Computed values

Calculations on WMo3Te8 in P-6m2 with rVV10 yield a G_VRH of 27.09 GPa, an isotropic Young's modulus in the Voigt–Reuss–Hill (VRH) scheme of 66.37 GPa, an elastic stiffness constant C11 of 115.3 GPa, an elastic stiffness constant C12 of 29.84 GPa and an elastic stiffness constant C13 of 14.23 GPa.

With HSE06, we obtain for trigonal Au2BiScO4 in P-3m1 (+1.5% (0001) biaxial strain, out-of-plane dimension fixed) a calculated E_g of 2.2 eV.